First-principles data

At the r²SCAN level, an O atom (bonded to 1 In and 3 Zn; 2.76 Å from the defect) at an O vacancy holding two H (charge 0; as two H on metals; the missing O was bonded to 2 In and 2 Zn; nearest metals Zn at 1.9 Å, In at 2.4 Å, Zn at 2.6 Å, In at 2.8 Å and Zn at 3.0 Å) in amorphous In-Zn-O with In:Zn = 1:2 (remark: such values missed their lab check; a learned potential made the glass) shows a quadrupole coupling C_Q of ¹⁷O of -2.06 MHz and a field-gradient asymmetry η of 0.80. At the LAK on r²SCAN geometries level, an O atom (bonded to 2 In and 2 Ga; 3.59 Å from the defect) at an O vacancy (charge +2; the missing O was bonded to 2 In and 2 Ga; nearest metals In at 2.1 Å, Ga at 2.2 Å, In at 2.2 Å, Ga at 2.5 Å and Ga at 3.7 Å) in amorphous In-Ga oxide (In:Ga = 2:1) (remark: such values missed their lab check; a learned potential made the glass) shows a quadrupole coupling C_Q of ¹⁷O of 3.96 MHz. According to LAK on r²SCAN geometries, an O atom (bonded to 2 In and 1 Zn; 2.77 Å from the defect) at an O vacancy (charge +2; the missing O was bonded to 3 In and 1 Zn; nearest metals In at 2.3 Å, Zn at 2.4 Å, In at 2.7 Å, In at 2.8 Å and In at 3.0 Å) in amorphous In-Zn-O with In:Zn = 2:1 (remark: such values missed their lab check; a learned potential made the glass; includes a lasting rearrangement of the glass) has a quadrupole coupling C_Q of ¹⁷O of 3.15 MHz. According to r²SCAN, an O atom (bonded to 1 In and 2 Ga at 1.82 to 2.05 Å) in amorphous In-Ga-O with In:Ga = 1:5 (quenched, defect-free, sample ID 6) (remark: such values missed their lab check; a learned potential made the glass) has a quadrupole coupling C_Q of ¹⁷O of 5.23 MHz and a field-gradient asymmetry η of 0.33. According to LAK on r²SCAN geometries, an O atom (bonded to 3 Ga; 2.48 Å from the defect) at an O vacancy (charge 0; the missing O was bonded to 3 Ga; nearest metals Ga at 1.4 Å, Ga at 2.2 Å, Ga at 2.8 Å, Zn at 3.3 Å and Ga at 3.3 Å) in amorphous Ga-Zn-O with Ga:Zn = 2:1 (remark: such values missed their lab check; a learned potential made the glass) has a quadrupole coupling C_Q of ¹⁷O of 5.90 MHz. At the LAK on r²SCAN geometries level, an O atom (bonded to 2 In and 1 Ga; 2.58 Å from the defect) at interstitial H (charge -1; as H on metal; nearest metals Ga at 1.6 Å, Ga at 1.8 Å, Ga at 2.8 Å, In at 3.0 Å and Ga at 3.2 Å) in amorphous oxide with a metal composition of In:Ga:Zn = 1:2:1 (remark: such values missed their lab check; a learned potential made the glass; usually not the lowest form at this charge) shows a quadrupole coupling C_Q of ¹⁷O of 4.49 MHz. According to r²SCAN, an O atom (bonded to 3 Ga; 2.34 Å from the defect) at an O vacancy (charge +2; the missing O was bonded to 3 Ga; nearest metals Ga at 2.2 Å, Ga at 2.4 Å, Ga at 2.5 Å, Ga at 2.5 Å and Ga at 2.8 Å) in amorphous Ga-Zn oxide (Ga:Zn = 5:1) (remark: such values missed their lab check; a learned potential made the glass; includes a lasting rearrangement of the glass) has a quadrupole coupling C_Q of ¹⁷O of 6.48 MHz and a field-gradient asymmetry η of 0.25. According to HSE06 on r²SCAN geometries, an O atom (bonded to 2 In and 1 Ga at 1.83 to 2.15 Å) in amorphous oxide with a metal composition of In:Ga:Zn = 2:1:3 (quenched, defect-free, sample ID 5) (remark: such values missed their lab check; a learned potential made the glass) has a quadrupole coupling C_Q of ¹⁷O of 3.48 MHz. At the r²SCAN level, an O atom (bonded to 3 Ga; 2.90 Å from the defect) at an O vacancy (charge +2; the missing O was bonded to 1 Ga and 2 Zn; nearest metals Zn at 2.5 Å, Zn at 2.5 Å, Ga at 2.8 Å, Ga at 3.1 Å and Ga at 3.4 Å) in amorphous Ga-Zn oxide (Ga:Zn = 1:1) (remark: such values missed their lab check; a learned potential made the glass; includes a lasting rearrangement of the glass) shows a quadrupole coupling C_Q of ¹⁷O of 5.13 MHz and a field-gradient asymmetry η of 0.32. At the LAK on r²SCAN geometries level, an O atom (bonded to 1 In, 1 Ga and 2 Zn; 2.81 Å from the defect) at an O vacancy (charge 0; the missing O was bonded to 2 In, 1 Ga and 1 Zn; nearest metals Ga at 1.6 Å, In at 1.9 Å, Zn at 2.3 Å, In at 2.7 Å and Ga at 3.0 Å) in amorphous oxide with a metal composition of In:Ga:Zn = 1:1:2 (remark: such values missed their lab check; a learned potential made the glass; includes a lasting rearrangement of the glass) shows a quadrupole coupling C_Q of ¹⁷O of 2.06 MHz. According to r²SCAN, an O atom (bonded to 2 Ga and 1 Zn at 1.85 to 1.94 Å) in amorphous oxide with a metal composition of In:Ga:Zn = 1:3:2 (quenched, defect-free, sample ID 6) (remark: such values missed their lab check; a learned potential made the glass; the sign means little, as η is near 1) has a quadrupole coupling C_Q of ¹⁷O of 5.81 MHz and a field-gradient asymmetry η of 0.93. According to LAK on r²SCAN geometries, an O atom (bonded to 2 In and 2 Zn; 3.58 Å from the defect) at an O vacancy (charge +2; the missing O was bonded to 2 In and 2 Zn; nearest metals Zn at 2.2 Å, Zn at 2.2 Å, Ga at 2.7 Å, In at 2.8 Å and In at 2.9 Å) in amorphous oxide with a metal composition of In:Ga:Zn = 1:1:4 (remark: such values missed their lab check; a learned potential made the glass) has a quadrupole coupling C_Q of ¹⁷O of 1.63 MHz.